First-principles data

Calculations on an O atom (neighbours Ga at 1.91 Å (which has 4 O), Zn at 1.98 Å (4 O), Zn at 2.12 Å (4 O), Zn at 2.13 Å (5 O); 2.46 Å from the defect) at an O vacancy (charge +2; the missing O was bonded to 1 In, 1 Ga and 2 Zn; nearest metals Zn at 1.5 Å, Ga at 2.3 Å, In at 2.4 Å, Ga at 3.2 Å and Zn at 3.3 Å) in amorphous InGaZnO4 of low density (5.53 g/cm³) (1 eV broadening, energy scale calibrated to ZnO's measured peak) with r2SCAN with half a core hole (remark: not checked against measurements; a learned potential made the glass) yield an O K-edge absorption cross section at the 1st of 2 peaks of 1.30 Mb and a X-ray absorption cross-section σ at the 2nd of 2 O K-edge peaks of 0.86 Mb.

With harmonic transition-state theory on rev-vdW-DF2, we obtain for MoCl₄(ads) → MoCl₃(ads) + Cl(ads) on Si-terminated Mo₃Si(110), N(CH₃)₂-precovered at 3.7 nm⁻² (1.35 nm² surface supercell) (remark: this method missed its lab check on clean surfaces' barriers; the layer rearranges into a higher form than its reference, and a lower one may exist; the search may have missed a lower arrangement of the layer; may be too fast, as any rise to the separated fragments isn't counted) a lg(k_fwd/s⁻¹) at 200 °C of 7.5, a lg(k_fwd/s⁻¹) at 300 °C of 8.5, a lg(k_fwd/s⁻¹) at 400 °C of 9.2 and a base-10 logarithm of the reaction probability per incident gas molecule at 300 °C, if not blocked by the layer of 0.0.

Calculations on a free-standing (001) slab, 1.11 nm thick, of nickel monosilicide (NiSi) [Pnma] (16 atomic layers thick, terminated on each side by Si 0.59 Å above the next Ni plane before relaxation, ordered top-side Cl adsorption at 5.9×10¹⁴ atoms/cm²) with RPBE on rescaled r2SCAN geometries yield a Fermi-level DOS normalized per conductor atom of 0.406 states/(eV atom).

With rev-vdW-DF2, we obtain for subsurface fluorine occupying an interstitial position in Pd(111) (most favorable subsurface site in the top 2.15 Å for the most weakly adsorbed atom at a coverage of 10.1 F atoms per nm² (6 per supercell), the rest left on the surface) (remark: a host atom moved far off its site; metastable, as a structure with a displaced host atom lies lower) a wavenumber ν̃ of the lowest of three localised fluorine vibrations in a static lattice of 174 1/cm, a second lowest of the three F normal-mode frequencies in a rigid host of 237 1/cm and a highest of the three vibrational frequencies of F (host atoms fixed) of 424 1/cm.

Calculations on AlCl₃* → AlCl₂* + Cl* on Al-terminated Al₃Ti(110) with 17.1 Al/nm² preadsorbed (1.4 nm² surface supercell) with optB88-vdW//rev-vdW-DF2 (remark: the same calculation in rev-vdW-DF2 missed its lab check on clean surfaces' barriers) yield a TS energy vs. gas-phase reactant of -1.13 eV and a ΔΔE_TS (covered − clean, each vs. gas phase) of 0.67 eV.

Calculations on the reaction SiH2SiH2* → 2 SiH2* on Si-terminated HfSi(210) (axes b < c < a) with rev-vdW-DF2 (remark: this method missed its lab check) yield an E_TS − E_IS, with the adsorbed reactant as initial state of 0.85 eV.

Calculations on the ligand transfer F* + BI3 → I* + BFI2, which hands I to a top Si atom (originally bonded to 3 O and 1 F) on SiO₂(101) (α-cristobalite) with 4.9 F nm⁻² (surface unit cell of 1.63 nm²) with r2SCAN+rVV10 yield a zero-point correction to the activation barrier from the adsorbed state of -0.02 eV, a ZPE correction to E_TS (referenced to separated reactants) of -0.02 eV, a ZPE correction to the adsorption energy before reaction of 0.01 eV and a reaction ZPE change, ΔZPE_rxn (separated products minus separated reactants) of 0.00 eV.

With rev-vdW-DF2, we obtain for the reaction CH3OH* → CH2OH* + H* on Ru(0001) precovered with 1.9 (Cp) per nm² (1.59 nm² cell) a C-H bond length in the transition state (breaking bond) of 1.47 Å, a magnitude of the TS imaginary frequency with the slab atoms held fixed of 952 1/cm, a net charge on the adsorbate at the saddle point (Bader partitioning) of -0.19 e and a ZPE correction to the forward barrier of -0.17 eV.

Calculations on the reaction Ni(CH2CHCH2)(Cp)* → Ni(Cp)* + CH2CHCH2* on Al/Ni-terminated NiAl(110) precovered with 22.4 Ni per nm² (0.94 nm² cell) with harmonic transition-state theory on optB88-vdW//rev-vdW-DF2 (remark: the same calculation in rev-vdW-DF2 missed its lab check on clean surfaces' barriers; the surface itself rearranges; the layer rearranges into a higher form than its reference, and a lower one may exist; only an estimate, as no saddle converged; may be too fast, as any rise to the separated fragments isn't counted) yield a log10 of the reaction probability per gas-surface collision at 300 °C of 0.0.

With HSE06 on r2SCAN geometries, we obtain for an In atom (bonded to 6 O; 2.61 Å from the defect) at interstitial H (charge -1; as a hydroxyl; nearest metals Ga at 2.4 Å, Ga at 2.5 Å, In at 2.6 Å, In at 2.7 Å and Zn at 3.2 Å) in a-InGaZnO (In:Ga:Zn = 3:1:2) (remark: such values missed their lab check, which had only other elements; a learned potential made the glass; it may ionize in a larger cell; metals trap two of the electrons, and in HSE06 such forms are almost never as stable as charge +1) a C_Q (e²qQ/h) of ¹¹⁵In of -229 MHz.

Calculations on an ordered monolayer of the silanetriol C4H12O3Si (O-H* + R-Si(OH)3 → O-Si(OH)2R* + H2O, R = butyl) on Si(111), with one OH on each top Si atom (3.13 molecules/nm², 2 per cell) with BEEF-vdW on rev-vdW-DF2 geometries (remark: this kind of calculation missed its lab check; such changes were mostly too negative; the silanes aren't cross-linked) yield a surface-dipole contribution to the work function change on coating (vacuum-level step, no band bending) of 0.71 eV.

With CCSD(T)//ωB97X-D3(BJ), we obtain for the WF₃(OH) + F channel of gas-phase WF₄(OH) dissociation (remark: not checked against measurements) a bond dissociation energy D_0 of 4.75 eV.